Calculated properties

At the PBEsol ΔSCF on r2SCAN+rVV10 geometries level, an N atom (in C4H12N2Sn, which has no bond to the surface; bonded to 2 C and Sn; one of 2 alike) of reacted Sn(NMe2)4 (split into C7H21N3Sn (with CH3 from the slab, with no bond to the surface) and C2H6N (on Si)) on α-cristobalite SiO2(101) with 4.9 Si-CH3 per nm² (coverage 0.61 per nm²) (remark: not checked against measurements; other products may be lower) shows a core-level N 1s binding-energy shift (relative to N bonded to 2 C and Sn in gaseous Sn(NMe2)4) of -1.38 eV.